## ScNi2B2 (I4/mmm, No. 139)
r2SCAN results
occupation n_3d per Sc atom: 1.9
normalized first moment of the occupied Sc 3d projected density of states about E_F: -2.96 eV
occupation n_3d per Ni atom: 8.7
normalized first moment of the occupied Ni 3d projected density of states about E_F: -2.80 eV
occupation n_2p per B atom: 2.8
normalized first moment of the occupied B 2p projected density of states about E_F: -3.87 eV

## NiMnO2(OH) (Cmc21, No. 36)
r²SCAN+U results
occupation n_3d per Ni atom: 8.2
band center ε_3d − E_VBM of occupied Ni states: -3.05 eV
occupation n_3d per Mn atom: 4.9
band center ε_3d − E_VBM of occupied Mn states: -3.26 eV
occupation n_2p per O atom: 5.1
band center ε_2p − E_VBM of occupied O states: -3.57 eV

## PuRuB2 (Pnma, No. 62)
r2SCAN results
occupation n_6d per Pu atom: 2.4
normalized first moment of the occupied Pu 6d projected density of states about E_F: -3.42 eV
occupation n_5f per Pu atom: 5.1
normalized first moment of the occupied Pu 5f projected density of states about E_F: -1.47 eV
occupation n_4d per Ru atom: 7.0
normalized first moment of the occupied Ru 4d projected density of states about E_F: -2.84 eV

## C17H11N3O3 (P21, No. 4)
r²SCAN+rVV10 results
occupation n_2p per C atom: 2.7
band center ε_2p − E_VBM of occupied C states: -5.28 eV
occupation n_1s per H atom: 0.7
band center ε_1s − E_VBM of occupied H states: -6.08 eV
occupation n_2p per O atom: 4.5
band center ε_2p − E_VBM of occupied O states: -4.08 eV

## La2Ni3RhSi4 (P-4m2)
r2SCAN results
occupation n_5d per La atom: 2.4
normalized first moment of the occupied La 5d projected density of states about E_F: -2.93 eV
occupation n_4f per La atom: 0.2
normalized first moment of the occupied La 4f projected density of states about E_F: -2.07 eV
occupation n_3d per Ni atom: 8.8
normalized first moment of the occupied Ni 3d projected density of states about E_F: -2.30 eV

## TaCo4Zn3 (I4/mmm, No. 139)
r2SCAN results
occupation n_5d per Ta atom: 4.3
normalized first moment of the occupied Ta 5d projected density of states about E_F: -2.90 eV
occupation n_3d per Co atom: 8.0
normalized first moment of the occupied Co 3d projected density of states about E_F: -2.02 eV
occupation n_3d per Zn atom: 9.9
normalized first moment of the occupied Zn 3d projected density of states about E_F: -7.22 eV

## NaBi3O2(PO4)2 (P1, No. 1)
r2SCAN results
occupation n_6s per Bi atom: 1.8
band center ε_6s − E_VBM of occupied Bi states: -7.89 eV
occupation n_6p per Bi atom: 1.3
band center ε_6p − E_VBM of occupied Bi states: -3.67 eV
occupation n_3p per P atom: 1.0
band center ε_3p − E_VBM of occupied P states: -5.06 eV

## C5H7N3O3 (P21/c)
r²SCAN+rVV10 results
occupation n_2p per C atom: 2.8
band center ε_2p − E_VBM of occupied C states: -5.16 eV
occupation n_1s per H atom: 0.6
band center ε_1s − E_VBM of occupied H states: -6.75 eV
occupation n_2p per O atom: 4.5
band center ε_2p − E_VBM of occupied O states: -3.20 eV